[HSE06 hybrid DFT] Pb2HfZrF12 in C222: formation energy from the elements = -3.4 eV atom⁻¹
[DFT (PBEsol)] Lu4SiSe3 in I4/mmm: formation energy from the elements = -1.5 eV atom⁻¹
[HSE06 hybrid DFT] TaNbZn6 in P4/mmm: formation energy from the elements = -0.1 eV atom⁻¹
[DFT (PBEsol)] CdZn2Se2Te in P3m1: formation energy from the elements = -0.5 eV atom⁻¹